Simulation summary

Crystal & Space group & Case & Method & He vibrational energy ħω (lowest of three modes, frozen host lattice) [meV] & Intermediate ħω of the three localized He modes in a rigid host lattice [meV] & Highest of the three localised-mode energies of helium (frozen host) [meV] \\
\hline
TiAlN2 & I41/amd & interstitial He, most stable site, He next to 2 Ti and 4 N and 2 Al & r2SCAN & 105 & 109 & 118 \\
Al1 Ni1 & Pm-3m & He interstitial (He_i), another low site, He next to 2 Ni and 4 Al, 1.43 Å from the nearest ideal Ni site & r2SCAN & 53 & 53 & 54 \\
Ni3 Si1 & Pm-3m & V_Ni–He complex, He next to 8 Ni and 4 Si & r2SCAN & 67 & 69 & 69 \\